formula & space group & functional & result \\
\hline
Ti2NiGe2 & C2/m & r²SCAN & nearest neighbours (Ni–Ge) 2.26 Å; nearest neighbours (Ti–Ge) 2.61 Å \\
LiCmW2O8 & P-1 & HSE06 & calculated band gap 4.64 eV \\
Ba2 Ir1 Ni2 & R3̄m & r2SCAN+rVV10 & wavelength (dip in reflectance) 490 nm; reflectance (dip in reflectance) 44 % \\
ordered HgTe₀.₇₅S₀.₂₅ & R3m & r2SCAN+rVV10 & mean Bader basin volume (Hg) 28.8 Å³; mean Bader basin volume (Te) 38.2 Å³; mean Bader basin volume (S) 29.0 Å³ \\
Br7 Pu2 Rb2 & Cmmm & r2SCAN+rVV10 & magnetisation 0.32 T; spin polarisation at Fermi level 100 % \\
C₂H₉AgN₂O₂ & P2₁/c & r2SCAN+rVV10 & mean Bader charge (Ag) 0.49 e; mean Bader charge (C) 0.82 e; mean Bader charge (O) -1.29 e; mean Bader charge (N) -1.19 e; mean Bader charge (H) 0.32 e \\
HfTiInC & P-3m1 & r²SCAN & elastic constant (C11) 296 GPa; elastic constant (C12) 68.0 GPa; elastic constant (C13) 61.2 GPa; elastic constant (C33) 260 GPa; elastic constant (C44) 90.1 GPa; elastic constant (C14) -5.2 GPa \\
Ag1 Ba6 In2 N1 & P2₁/c & r²SCAN & net moment 0.20 μB per atom \\
Rh4 Sc1 Sn2 & R3̄m & r²SCAN & unscreened plasma energy of free electrons 3.42 eV; least unscreened plasma energy over polarisations 2.89 eV; lowest plasmon 14.02 eV; plasmonic quality −ε1/ε2 at 633 nm 0.05; sunlight absorbed by an opaque piece 46 %; daylight through a 10 nm film 30 % \\
Mo1 Ta1 V1 W1 & F4̄3m & r²SCAN & nearest neighbours (Ta–Mo) 2.73 Å; nearest neighbours (Ta–V) 2.73 Å; nearest neighbours (V–W) 2.73 Å \\
Ba1 Ce2 Co1 N4 & Cmcm & r2SCAN shifted to the HSE06 gap & refractive index at 589 nm (along a) 3.87; refractive index at 589 nm (along b) 3.42; refractive index at 589 nm (along c) 4.17 \\
B2 Ca2 Pd1 Pt6 Sr1 & R3̄m & r²SCAN & electrons per atom (filled shells, Pd 4d) 9.5; band centre from the Fermi level (filled shells, Pd 4d) -2.61 eV; electrons per atom (filled shells, Pt 5d) 9.0; band centre from the Fermi level (filled shells, Pt 5d) -3.71 eV; electrons per atom (filled shells, B 2p) 2.6; band centre from the Fermi level (filled shells, B 2p) -5.26 eV \\